First-principles data

Au2SrP4 (Fddd, no. 70), at a temperature of 600 K
functional: r2SCAN
a-axis lattice thermal conductivity of a single 100 nm grain: 1.5 W/m-K
grain-interior phonon thermal conductivity parallel to b at 100 nm grain size: 1.7 W/m-K
c-axis lattice thermal conductivity of a single 100 nm grain: 0.32 W/m-K

CaLaMgAl2Si3O13H (P21/m, no. 11)
functional: r2SCAN
remark: without LO-TO splitting
highest optical phonon frequency at Γ: 3315 cm^-1

kesterite-type ZnCu2GeS4
functional: r²SCAN with spin–orbit coupling
remark: The undoped crystal's own electrons and holes change the coefficient by 10 μV/K or more up to 10¹⁸ per cm³ at 900 K, and the second set's often at heavier doping and lower temperature too. Those values hang on the gap, and on giving electrons and holes the same relaxation time. r2SCAN usually makes a gap too narrow. HSE06 gives these bands a gap of 1.91 eV
ratio of a-axis electrical conductivity to relaxation time at 600 K without doping: 0.00028 ×10¹⁸ per Ω m s
ratio of a-axis electrical conductivity to relaxation time at 900 K without doping: 0.016 ×10¹⁸ per Ω m s
conductivity-to-relaxation-time ratio (undoped, c direction, 600 K): 0.00027 ×10¹⁸ per Ω m s
conductivity-to-relaxation-time ratio (undoped, c direction, 900 K): 0.014 ×10¹⁸ per Ω m s

ZnCaBaAs2 (Cmc21, no. 36)
functional: r²SCAN and r²SCAN+rVV10
refractive index n_a (E ∥ a): 3.120
refractive index n_b (E ∥ b): 3.107
refractive index for light polarized along the c axis: 3.078

PdMgF6 (R-3, no. 148), at a temperature of 600 K
functional: r2SCAN
lattice thermal conductivity (κ_l) along [100]: 4.2 W/m-K
lattice thermal conductivity along [010]: 4.2 W/m-K
lattice thermal conductivity along [001]: 6.0 W/m-K

beta-GaSe (P63/mmc), electrons
functional: r²SCAN with spin–orbit coupling
S (300 K, doping 1e+18 cm⁻³): -484 μV K⁻¹
S (300 K, doping 1e+19 cm⁻³): -294 μV K⁻¹
S (300 K, doping 1e+20 cm⁻³): -144 μV K⁻¹
S (300 K, doping 1e+21 cm⁻³): -49 μV K⁻¹

Zr(SO4)2 (Pnma)
functional: r2SCAN
phonon contribution to the Helmholtz free energy (T = 50 K): 98 meV per atom
phonon contribution to the Helmholtz free energy (T = 100 K): 96 meV per atom
phonon contribution to the Helmholtz free energy (T = 200 K): 88 meV per atom
phonon contribution to the Helmholtz free energy (T = 298 K): 75 meV per atom
phonon contribution to the Helmholtz free energy (T = 600 K): 3 meV per atom
phonon contribution to the Helmholtz free energy (T = 1000 K): -143 meV per atom

Pb2(CO3)Br2 (P4/mbm)
functional: r2SCAN
remark: without LO-TO splitting
highest optical phonon frequency at Γ: 1500 cm^-1

SrBa3N2F2 (Cm, no. 8), positive charge carriers (holes)
functional: HSE06 with spin–orbit coupling
remark: The holes are so heavy that they may hop rather than move in bands, which the calculation assumes
S (300 K, doping 1e+18 cm⁻³): 803 μV K⁻¹
S (300 K, doping 1e+19 cm⁻³): 604 μV K⁻¹
S (300 K, doping 1e+20 cm⁻³): 406 μV K⁻¹
S (300 K, doping 1e+21 cm⁻³): 211 μV K⁻¹

AuGeP (C2, no. 5), positive charge carriers (holes)
functional: HSE06 with spin–orbit coupling
S (900 K, doping 1e+18 cm⁻³): 192 μV K⁻¹
S (900 K, doping 1e+19 cm⁻³): 426 μV K⁻¹
S (900 K, doping 1e+20 cm⁻³): 268 μV K⁻¹
S (900 K, doping 1e+21 cm⁻³): 116 μV K⁻¹

TaTi2Ba3O9 (P-3m1, no. 164)
functional: r²SCAN+U
closest Ti–O contact distance: 1.98 Å
closest Ta–O contact distance: 2.01 Å
closest Ba–O contact distance: 2.84 Å

Ca2MgP2 (Cmc21), at 300 K
functional: r2SCAN
Λ_median of heat-carrying phonons: 31 nm
median group speed of heat-conducting phonon modes: 3.4 km/s
τ_median of heat-conducting phonons: 7.6 ps